First-principles data

Q: What does DFT (r2SCAN) give for ordered CuIn0.5Ga0.5SeTe (C2) (-3% biaxial strain parallel to (001))?
A: The volume is 25.0 A^3/atom.

Q: What does DFT-PBEsol give for rubidium strontium osmium oxide (Rb2SrOsO6) (Fm-3m) (remark: doubtful)?
A: The direction-averaged hole mass mh (harmonic mean) is 2.818 mₑ.

Task: estimate the DFT (LDA) result for Sc2SeS2 (Fdd2) (remark: doubtful: it includes the strain energy of another functional's geometry).
Answer: formation energy -2.04 eV/atom

Q: What does mBEEF give for rhombohedral Al4C3 (R-3m) (+3.38% shear strain between [1-100] and [0001])?
A: The E_strained − E_unstrained is 4.835 meV per atom and the shear stress is 4.060 GPa.

Q: What does vdW-DF2 give for ordered FeSi0.25Ge0.75 (Im-3m)?
A: The incompressibility is 147 GPa.

Q: What does DFT-PBEsol give for Si2CGe (P-4m2) (under 2.5 GPa)?
A: The average DOS within approximately ±0.2 eV of the Fermi level is 0.222 states/eV per atom, the ⟨vF⟩ is 5.514 10⁵ m/s, the Drude plasma energy ħω_p averaged over directions is 3.731 eV, the ħω_p,ab is 4.121 eV, the ħω_p,c is 2.790 eV and the directionally averaged resistivity–mean free path product is 21.70 10⁻¹⁶ Ω m².

Q: What does DFT-PBEsol give for aluminum yttrium oxide (AlYO3) (P2_1/m) (remark: without LO-TO splitting)?
A: The highest-frequency Γ mode without LO–TO splitting is 717 cm⁻¹.

Q: What does hybrid DFT (HSE06) give for gold copper aluminum oxide (AuCuAl2O4) (P-6m2) (under 4 GPa)?
A: The volume is 10.3 A^3/atom.

Q: What does PET-OMAD-S (machine-learned potential) give for Mg4STe3 (Cm) (+1% biaxial strain in the (001) plane)?
A: The volume is 30.5 A^3/atom.

Task: estimate the vdW-DF result for α-magnesium sesquicarbide.
Answer: calculated Eg 1.71 eV

Task: estimate the DFT-PBEsol result for GaAl3BP5 (R3m) (-2% biaxial strain parallel to (0001)) (remark: doubtful).
Answer: ⟨ε∞⟩ 9.400 and zero-frequency electronic refractive index (directional average) 3.066

Q: What does DFT-PBEsol give for intermetallic NbZn2Al (P4/mmm)?
A: The wavenumber of the lowest-lying optical phonon at the Brillouin zone centre (negative if imaginary) is 157.3 cm⁻¹.

Q: What does N12-SX give for BaSnF6 (Cmme)?
A: The calculated Eg is 6.96 eV.

Task: estimate the DFT (r2SCAN) result for B4P2AsSb (P3m1).
Answer: volume 13.7 A^3/atom

Task: estimate the EAM (force field) result for gamma-TiAl (P4/mmm) (-2% uniaxial strain along [001]).
Answer: volume 16.7 A^3/atom

Task: estimate the DFT-PBEsol result for RbAsF4 (C2).
Answer: frequency of the highest optical mode at Γ in the computed cell 627.5 cm⁻¹

Task: estimate the PET-OMat-S (machine-learned potential) result for intermetallic Nb2TaMo2 (I4/mmm).
Answer: second-order elastic constant C44 39.07 GPa, ν_VRH 0.388, polycrystalline longitudinal sound velocity 5.005 km s⁻¹, transverse elastic wave velocity in the polycrystal 2.139 km s⁻¹ and ΘD (elastic) 278.9 K

Q: What does DFT-PBEsol give for lithium scandium tin oxide (LiScSn2O6) (R3) (+1.2% axial strain in the [0001] direction)?
A: The E_strained − E_unstrained is 0.915 meV per atom and the uniaxial stress (tension positive) is 2.139 GPa.

Task: estimate the DFT (r2SCAN) result for In3Al3Sb2As4 (P3m1) (under 2 GPa).
Answer: volume 26.9 A^3/atom

Task: estimate the DFT (r2SCAN) result for ordered MgS0.5Se0.5 (R-3m) (+0.5% biaxial strain parallel to (0001)).
Answer: volume 19.1 A^3/atom

Task: estimate the rVV10 result for NbMoSe3Te (P3m1) (remark: without LO-TO splitting).
Answer: highest-frequency Γ mode without LO–TO splitting 312 cm⁻¹

Task: estimate the DFT (r2SCAN) result for CdHgZn2Se4 (Cm) (-1% uniaxial strain along [100]).
Answer: volume 25.7 A^3/atom

Q: What does hybrid DFT (HSE06) give for Mg2SnPb3As4 (Pm)?
A: The calculated Eg is 0.00 eV.

Q: What does DFT (r2SCAN) give for barium lutetium gold oxide (Ba2LuAuO6) (Fm-3m)?
A: The wavenumber of the lowest-lying optical phonon at the Brillouin zone centre (negative if imaginary) is 80.38 cm⁻¹, the direction-averaged lattice contribution to the thermal conductivity at 300 K is 6.366 W/m·K and the average lattice thermal conductivity of the isotopically pure crystal at 300 K is 6.385 W/m·K.